Calculated properties

Crystal	Space group	System	Theory	Mean outward shift of the defect site's first shell of neighbours [Å]	Largest shift of a host atom [Å]
ordered In<sub>0.5</sub>Ga<sub>0.5</sub>P<sub>0.5</sub>Sb<sub>0.5</sub>	#25	neutral antisite In on the Sb sublattice (In<sub>Sb</sub>) (next to 4 In), 32-atom host supercell	r²SCAN	-0.021	0.231